Simulation summary

r²SCAN predicts that tetragonal MgZn₂BeO₄ (No. 121) (at 300 K) has an ω at 50% κph accumulation (100 nm grains) of 115 1/cm and an ω at 90% κph accumulation (100 nm grains) of 267 1/cm. HSE06 predicts that O 1s core electrons in monoclinic RuO₄ (No. 15) has a binding energy with respect to the top of the valence band of 527.09 eV. r²SCAN+SOC gives holes in ScSb3S6 (P21/m) (remark: The undoped crystal's own electrons and holes change the coefficient by 10 μV/K or more up to 10¹⁸ per cm³ at 900 K, and the second set's often at heavier doping and lower temperature too. Those values hang on the gap, and on giving electrons and holes the same relaxation time. r2SCAN usually makes a gap too narrow. HSE06 gives these bands a gap of 1.38 eV) a S at carrier concentration 1e+18 cm⁻³ and T = 600 K of 596 uV/K, a S at carrier concentration 1e+19 cm⁻³ and T = 600 K of 398 uV/K, a S at carrier concentration 1e+20 cm⁻³ and T = 600 K of 204 uV/K and a S at carrier concentration 1e+21 cm⁻³ and T = 600 K of 30 uV/K. r²SCAN predicts that orthorhombic La₃NS₃ (No. 62) (at 600 K) has a frequency at 50% cumulative lattice thermal conductivity of 49 1/cm and a frequency at 90% cumulative lattice thermal conductivity of 143 1/cm. r²SCAN predicts that orthorhombic SrScO(BO₃) (No. 62) (at 300 K) has an a-axis lattice thermal conductivity of 4.0 W/(m K), a lattice contribution to the b-axis thermal conductivity of 8.1 W/(m K) and a lattice part of the thermal conductivity along c of 4.0 W/(m K). r²SCAN gives trigonal Ba₃MgSb₂O₉ (No. 164) (at 300 K) a Λ_median of heat-carrying phonons of 45 nm, a median phonon group velocity (heat-carrying modes) of 3.3 km s⁻¹ and a median phonon lifetime (heat-carrying modes) of 13 ps. HSE06 gives orthorhombic Ag₂CuF₄ (No. 65) an electronic part of the relative permittivity (εel) of 2.49, a real part of the refractive index of 1.58, a birefringence of 0.057, a R (below Eg) of 0.050 and an electronic polarisability of 8.90 Å³ per formula unit. HSE06+SOC gives electron transport in tetragonal K₂MgCl₄ (No. 139) a S at carrier concentration 1e+18 cm⁻³ and T = 900 K of -522 uV/K, a S at carrier concentration 1e+19 cm⁻³ and T = 900 K of -325 uV/K and a S at carrier concentration 1e+20 cm⁻³ and T = 900 K of -146 uV/K.